DFT results

Formula; System; Method; Remark; Result
Ge(100)-(2×1):H with one H per dimer atom; etch step (*Ge)2(*GeH)GeH + HF(g) + HF(g) → (*Ge)2(*GeH)GeF + HF(g) + H2(g) (HF replacing H, with a second HF as the proton's relay), A_cell = 1.28 nm²; rev-vdW-DF2//r2SCAN+rVV10; r2SCAN+rVV10 missed its lab check on barriers; "activation barrier relative to the adsorbed reactants 0.94 eV; ETS (relative to separated reactants) 0.39 eV; energy barrier for the back reaction from the adsorbed product complex 1.36 eV"
anatase TiO2; (001) film at -2% biaxial strain, space group I41/amd; HSE06 on r2SCAN+rVV10 geometries; not checked against measurements; calculated Eg 3.90 eV